DFT results

Formula & Symmetry & Case & Theory & Result & observed \\
\hline
ordered Sr$_{0.25}$Ca$_{0.75}$SbS$_{2}$F & No. 1 & - & DFT-r2SCAN & r2SCAN-calculated ε$_{inf}$ 7.17 & - \\
SiS & Cmc21 & - & a fit to the RPA's screening (on r²SCAN's bands) & inverse screening length μ 1.20 Å⁻¹ & - \\
Cu$_{2}$HfTe$_{3}$ & No. 12 & - & r²SCAN+rVV10 & enthalpy of formation -0.44 eV per atom & - \\
LiYAlB$_{6}$ & No. 51 & spin-orbit: if heavy & DFT-r2SCAN & r2SCAN resistivity of a square wire of width 8 nm at 300 K, including any spin-orbit correction 15.5 uOhm cm & - \\
CoGeNb$_{2}$O$_{8}$ & No. 65 & - & a learned potential, harmonic, on a structure that the potential relaxed and DFT didn't & lowest Γ-point optical phonon frequency from a machine-learned potential (negative if imaginary) -74 1/cm; highest Γ-point phonon frequency without LO-TO splitting (machine-learning potential) 853 1/cm; MLIP-predicted frequency of the softest cell-doubling mode (negative for an unstable mode) -68 1/cm; wavenumber of the largest imaginary mode from a machine-learned force field (written as negative, 0 if absent) -74 1/cm; maximum phonon frequency (machine-learning potential) 873 1/cm & - \\
full-Heusler Fe$_{2}$TiGe & No. 225 & temperature: 600, doping: 21 & r²SCAN's bands with HSE06's correction to the gap (with spin-orbit coupling) & theoretical bandgap including spin-orbit coupling (negative if the bands overlap) 1.75 eV & - \\
cubic GaP & - & - & r²SCANh & static relative permittivity 10.9 & static permittivity 11.1 (cubic) \\
LaHgGaTiO$_{6}$ & No. 7 & - & r²SCANh & net magnetization 0.00 μ_B/atom & - \\
AgHg$_{2}$GaTe$_{4}$ & No. 31 & - & r²SCAN+rVV10 & average volume per atom 32.4 Å3/atom & - \\
Ti$_{3}$SnO$_{8}$(010) & No. 71 & - & DFT-r2SCAN & surface energy per unit area 0.70 J/m² & - \\
Mg$_{3}$CoO$_{4}$ & No. 221 & temperature: 300 & Boltzmann equation in PET-OMat, on a structure that the potential relaxed and DFT didn't & directionally averaged lattice contribution to the thermal conductivity at 300 K (MLFF + BTE) 22.86 W m⁻¹ K⁻¹; lattice thermal conductivity along the most conductive direction at 300 K from the Boltzmann transport equation with a machine-learned potential 22.86 W m⁻¹ K⁻¹; smallest principal value of the MLIP-based BTE lattice thermal conductivity tensor at 300 K 22.86 W m⁻¹ K⁻¹; max/min LTC anisotropy at 300 K (MLIP-BTE) 1.00; isotropic average of κ$_{l}$ at 300 K in the absence of isotopic disorder (MLFF-based Boltzmann transport calculation) 23.56 W m⁻¹ K⁻¹; average phonon linewidth-to-frequency ratio at 300 K from the Boltzmann transport equation with a machine-learned interatomic potential 1.40 % & - \\
WO$_{3}$ & No. 160 & - & DFT-r2SCAN & D$_{calc}$ 6.89 g cm⁻³; formation energy with respect to competing phases 12 meV/atom; E$_{coh}$ 6.42 eV per atom & WO3 (P21/c): density 7.16 g/cm³, cohesive energy 2439.8 kJ/mol (standard enthalpy of atomisation at 298 K) \\
AuAlO$_{2}$ & No. 166 & - & r²SCAN+rVV10 & theoretical E$_{g}$ 0.94 eV & - \\
Li$_{6}$SrBi$_{2}$Te & No. 160 & temperature: 600, bands: hse06, carriers: electrons, doping: 19 & r²SCAN's bands fitted to HSE06's (with spin-orbit coupling) & E$_{g}$ of the adopted band structure in HSE06 with spin-orbit interaction 0.58 eV & - \\
RhSnSbO$_{6}$ & No. 65 & - & DFT-r2SCAN & net magnetization 0.00 μ_B/atom & - \\
CoRhP & No. 216 & - & DFT-r2SCAN & average volume per atom 12.6 Å3/atom & - \\
Ag$_{2}$SeO$_{3}$ & No. 14 & - & r²SCAN+rVV10 & D$_{calc}$ 6.75 g cm⁻³; formation energy with respect to competing phases -76 meV/atom; E$_{coh}$ 3.52 eV per atom & density 5.93 g/cm³ (298 K) \\
AgHg$_{2}$AlTe$_{4}$ & No. 121 & - & DFT-HSE06 & theoretical E$_{g}$ 0.97 eV & - \\
CeHfSbO$_{6}$ & No. 163 & temperature: 300 & DFT-r2SCAN & 4-phonon to total scattering rate ratio for heat-carrying modes (phonon BTE, r2SCAN, 300 K) 4.1 %; Λ at κ$_{cum}$/κ$_{L}$ = 0.5 (r2SCAN phonon BTE, 300 K) 41.7 nm & - \\
Fe$_{2}$Co$_{2}$AlB$_{4}$ & No. 71 & - & DFT-r2SCAN & enthalpy of formation -0.28 eV per atom & - \\
Hf$_{2}$RhIr & No. 63 & - & DFT (LDA) & theoretical E$_{g}$ 0.00 eV & - \\
Na2AuBi & Cmcm & - & DFT-HSE06 & theoretical minimum direct band gap 0.70 eV & - \\
MoReSi$_{2}$(210) & No. 4 & - & DFT-r2SCAN & surface energy per unit area 2.52 J/m² & - \\
Sc$_{2}$NaPS$_{2}$ & R$\bar{3}$m & - & G₀W₀@r²SCAN, with spin-orbit coupling where it matters, at 300 K & DOS mass of electrons m$_{de}$ from G0W0 quasiparticle bands 1.83 mₑ & - \\